Simulation summary

When orthorhombic K4Ag2Au2SeS3 (Imm2, #44) is calculated with HSE06, the harmonic mean of the directional hole effective masses is 0.304 mₑ and the K2AgAuS2–K2AgAuSe2 mixing energy (P-6m2 endmembers as reference) is 3.842 meV atom⁻¹.

When rhombohedral Cs2K2ZnBiSb (R3m, #160) is calculated with HSE06, the harmonic mean of the directional hole effective masses is 1.272 mₑ and the Cs2K2ZnSb2–Cs2K2ZnBi2 mixing energy (R-3m endmembers as reference) is 0.831 meV atom⁻¹.

When a Sn substitutional on Si (SnSi) (site 2 of 3) in tetragonal Ge2Si3 (I-4m2, #119) (1 in 18) is calculated with HSE06 (remark: doubtful: it includes the strain energy of another functional's geometry), the substitution energy E_sub is 0.48 eV.

When a neutral Al-on-W antisite defect (AlW) in tetragonal Ti2WAl (P4/mmm, #123) (32-atom cell, from the pure elements) is calculated with r2SCAN+SOC, the formation energy E_f is -0.76 eV.

When a sheet of AsSeCl (C2/m) (1 layer) is calculated with rVV10, the ΔHf is -0.38 eV/atom.

We ran GGA-PBEsol on the hexagonal V2IrC (11-20) surface (P63/mmc, #194) (5.6 Å film) and found that its surface energy per unit area is 3.51 J/m².

When the monoclinic Cs2Li3At5 (010) surface (C2/m, #12) (4.8 Å film) is calculated with r²SCAN, the electron affinity (EA) is 1.95 eV.

When Si substituting for C (next to 3 Ta and 3 V) in TaNbVC2 (R3m) (1 in 14) is calculated with r²SCAN, the unit-cell edge length a is 3.132 angstrom, the unit-cell parameter c is 21.65 angstrom, the average of the 6 shortest interatomic distances from the doping site is 2.372 angstrom and the atomic volume change ΔΩ/Ω0 is 2.631 %.

We ran SOGGA11 on a Pb substitutional on Ge (PbGe) in tetragonal YCu6Ge2 (P4/mmm, #123) (1 in 8) (remark: doubtful: it includes the strain energy of another functional's geometry) and found that its substitution energy E_sub is 1.34 eV.

We ran BEEF-vdW on the hexagonal Zr3NiCu2Al3 (10-10) surface (P-62m, #189) (11.2 Å film) (remark: doubtful: it includes the strain energy of another functional's geometry) and found that its surface energy per unit area is 2.03 J/m².

We ran rVV10 on a neutral W-site vacancy (VW) (site 1 of 4) in trigonal W2SSe3 (P3m1, #156) (48-atom cell, from the pure elements) and found that its formation energy E_f is 4.06 eV.

When PbSn4Te5 (I4/m) is calculated with r²SCAN, the ΔHf is -0.31 eV/atom.

We ran N12 on an In substitutional on Sn (InSn) (6-fold site) in orthorhombic SrSn2Te3 (Pmc21, #26) (1 in 8) and found that its computed largest energy gap near the Fermi level is 0.217 eV and its computed E_LUMO − E_HOMO is 0.000 eV.

When a neutral Ni-site vacancy (VNi) (site 2 of 5) in orthorhombic Ni5Cu7 (Pmm2, #25) (48-atom cell) is calculated with r²SCAN, the average nearest-neighbor outward relaxation at the defect site is -0.021 angstrom and the maximum host-atom displacement is 0.065 angstrom.

We ran r2SCAN+D3(BJ) on orthorhombic LaBiO2IBr (Imm2, #44) and found that its harmonic mean of the directional hole effective masses is 1.460 mₑ, its median of the optical transition energies is 6.188 eV and its LaBiO2I2–LaBiO2Br2 mixing energy (P4mm endmembers as reference) is 9.600 meV atom⁻¹.

When a neutral Sb-site vacancy (VSb) (site 4 of 4) in a sheet of Sb4SSeTe4 (20-atom cell) is calculated with GGA-PBEsol (remark: doubtful), the net spin magnetic moment per cell is 0.322 μ_B and the highest spin moment of any atom is 0.037 μ_B.

We ran LDA on P substituting for Ge (site 1 of 2) in Ge3Si5 (I-42m) (1 in 12) (remark: doubtful: it includes the strain energy of another functional's geometry) and found that its substitution energy E_sub is 0.18 eV.

When a neutral Ti-site vacancy (VTi) (site 2 of 2) in monoclinic Ti4TaNb3C8 (C2/m, #12) (48-atom cell, from the pure elements) is calculated with PET-OMat-S (machine-learned potential), the formation energy E_f is 6.07 eV.

When the (110) surface of TaVW4 (P4/mmm) (6.7 Å film) is calculated with r2SCAN+SOC, the average DOS within approximately ±0.2 eV of the Fermi level is 0.883 states/eV per atom.

When Zn2Sn2SiGeO10 (C2) is calculated with LAK (remark: doubtful: it includes the strain energy of another functional's geometry), the ΔHf is -2.11 eV/atom.

When the tetragonal Zr4PdAg (101) surface (P4/mmm, #123) (12.6 Å film) is calculated with GGA-PBEsol, the WF is 3.41 eV.

We ran HISS on the (110) surface of YTaN2O (Pmc21) (9.0 Å film) and found that its electron affinity (EA) is 2.08 eV.

When rhombohedral Mg2LaCo9 (R-3m, #166) is calculated with GGA-PBEsol, the unit-cell edge length a is 4.854 angstrom and the unit-cell parameter c is 23.40 angstrom.

We ran HSE06 on the (110) surface of Fr4TlBr5 (I4) (16.0 Å film) and found that its computed minimum direct band gap is 4.649 eV.